{"formula": "CuIrGa₂", "sg": "Fm3̄m, cubic", "xc": "PET-OMAD-S (machine-learned potential)", "enthalpy of formation [eV atom⁻¹]": -0.20}
{"formula": "CsKNaLuF₆", "sg": "I4̄, tetragonal", "xc": "r²SCAN", "enthalpy of formation [eV atom⁻¹]": -3.57}
{"formula": "Nb₄ZnC₂S", "sg": "P6̄m2, hexagonal", "xc": "GGA-PBEsol", "enthalpy of formation [eV atom⁻¹]": -0.69}
{"formula": "Sr₂Ca₂MgCdAs₂Sb₂", "sg": "Cm, monoclinic", "xc": "GGA-PBEsol", "enthalpy of formation [eV atom⁻¹]": -0.97}